Computed values

| Crystal | Symmetry | Method | Remark | Bulk ballistic conductance per unit area along [10-1] at 300 K [×10¹⁵ S/m²] |
|---|---|---|---|---|
| CoSi2 | Fm-3m | r2SCAN | not checked against measurements | 0.799 |
| Co | Fm-3m, cubic | r2SCAN on rescaled PBEsol geometries | not checked against measurements | 1.30 |